First-principles data

Task: estimate the PBEsol on HSE06 geometries result for a Pd substitutional on Hf in baddeleyite-type hafnium dioxide (charge +1, spin 1/2, about C1 symmetry, nucleus: Pd with 6 O at 1.94 to 2.11 Å, part of the defect, 2.01 Å from the atom with the most spin).
Answer: local spin population from Voronoi analysis 0.137 electrons

Q: What does HSE06 give for Re on Si's site in 4H-SiC (P63mc) (4H polytype, charge +2, spin 1/2, on the quasi-cubic site of Si, about C1 symmetry, nucleus: Si with 4 C at 1.86 to 1.92 Å, 3.15 Å from the atom with the most spin, mean of 2 alike)?
A: The local spin population from Voronoi analysis is 0.014 electrons, the s-projected spin magnetization within the atom's PAW sphere is 0.003 electrons, the p contribution to the site's PAW-sphere spin magnetisation is 0.007 electrons and the atomic d spin population ρd (PAW sphere) is 0.001 electrons.